Calculated properties

Crystal, Space group, Case, Theory, Result
AgAlSnSe4, I-4, -, r2SCAN+rVV10, calculated density 5.09 g/cm3; formation energy with respect to competing phases 16 meV per atom; cohesive energy of the solid 3.61 eV per atom
GdYCu4, Imm2, -, r2SCAN, calculated density 7.79 g/cm3; formation energy with respect to competing phases 0 meV per atom; cohesive energy of the solid 4.18 eV per atom; density of states at the Fermi level 0.60 per eV per atom
ZrGeTe4, Cmc2_1, -, rev-vdW-DF2, calculated density 6.31 g/cm3; formation energy with respect to competing phases -5 meV per atom
Ti36In18N17Se, P-3m1, non-spin-polarized, r2SCAN, calculated density 6.49 g/cm3; cohesive energy of the solid 5.26 eV per atom; density of states at the Fermi level 0.477 per eV per atom
V5SiC2, I4/mcm, -, PBEsol, calculated density 6.11 g/cm3; formation energy with respect to competing phases -2 meV per atom; density of states at the Fermi level 0.42 per eV per atom
LiSbF6, R-3, -, r2SCAN+rVV10, calculated density 4.19 g/cm3; formation energy with respect to competing phases -149 meV per atom; cohesive energy of the solid 4.00 eV per atom
WC-type HfS, P-6m2, -, r2SCAN+rVV10, calculated density 10.30 g/cm3; formation energy with respect to competing phases -175 meV per atom; cohesive energy of the solid 6.62 eV per atom; density of states at the Fermi level 0.06 per eV per atom
Al4Sb3N, P-43m, -, r2SCAN, calculated density 4.39 g/cm3; formation energy with respect to competing phases 380 meV per atom; cohesive energy of the solid 3.58 eV per atom; density of states at the Fermi level 0.22 per eV per atom
FeCo5, P4/mmm, -, r2SCAN, calculated density 8.73 g/cm3; formation energy with respect to competing phases 3 meV per atom; cohesive energy of the solid 4.79 eV per atom; density of states at the Fermi level 0.72 per eV per atom
BiP5, P2_1/m, -, r2SCAN+rVV10, calculated density 4.64 g/cm3; formation energy with respect to competing phases 33 meV per atom; cohesive energy of the solid 3.35 eV per atom; density of states at the Fermi level 0.03 per eV per atom
Sc4Bi3Te, Cmmm, -, PBEsol, calculated density 7.53 g/cm3; formation energy with respect to competing phases 10 meV per atom; density of states at the Fermi level 0.34 per eV per atom
Sr2IrTaO6, C2/m, -, r2SCAN, calculated density 8.48 g/cm3; formation energy with respect to competing phases 11 meV per atom; cohesive energy of the solid 6.25 eV per atom
Cu5O2(AsO4)2, P-1, -, r2SCAN+U, calculated density 5.30 g/cm3; formation energy with respect to competing phases 8 meV per atom
Pd3Se2, R32, -, r2SCAN, calculated density 8.33 g/cm3; formation energy with respect to competing phases 18 meV per atom; density of states at the Fermi level 0.38 per eV per atom
Ti2NbSn, Fm-3m, -, r2SCAN, calculated density 7.15 g/cm3; formation energy with respect to competing phases 66 meV per atom; cohesive energy of the solid 5.03 eV per atom; density of states at the Fermi level 0.84 per eV per atom
quaternary Heusler MnFeCoGa, F-43m, -, r2SCAN, calculated density 8.20 g/cm3; formation energy with respect to competing phases 161 meV per atom; cohesive energy of the solid 3.94 eV per atom; density of states at the Fermi level 0.44 per eV per atom
C15 TaV2, -, -, r2SCAN, calculated density 10.50 g/cm3; formation energy with respect to competing phases 15 meV per atom; cohesive energy of the solid 5.89 eV per atom; density of states at the Fermi level 1.72 per eV per atom
TlInTe, P3m1, -, r2SCAN+rVV10, calculated density 7.55 g/cm3; formation energy with respect to competing phases 45 meV per atom; cohesive energy of the solid 2.78 eV per atom; density of states at the Fermi level 0.12 per eV per atom
K2AuI, P21/m, -, r2SCAN+rVV10, calculated density 4.58 g/cm3; formation energy with respect to competing phases 40 meV per atom; cohesive energy of the solid 2.72 eV per atom
Ga7Te10, R32, -, r2SCAN+rVV10, calculated density 5.48 g/cm3; formation energy with respect to competing phases -2 meV per atom; cohesive energy of the solid 3.11 eV per atom
Ti6Co7Al16, Fm-3m, -, r2SCAN, calculated density 4.71 g/cm3; formation energy with respect to competing phases 23 meV per atom; cohesive energy of the solid 4.58 eV per atom; density of states at the Fermi level 0.62 per eV per atom
KBaAg2Po4, I4mm, -, r2SCAN, calculated density 7.49 g/cm3; formation energy with respect to competing phases -10 meV per atom; cohesive energy of the solid 2.90 eV per atom; density of states at the Fermi level 0.22 per eV per atom
La2IrGa, P2_1/m, -, r2SCAN, calculated density 8.52 g/cm3; formation energy with respect to competing phases 38 meV per atom; cohesive energy of the solid 5.20 eV per atom; density of states at the Fermi level 0.80 per eV per atom
AlMoO3, P2_1/m, -, r2SCAN, calculated density 5.14 g/cm3; formation energy with respect to competing phases 142 meV per atom; cohesive energy of the solid 6.01 eV per atom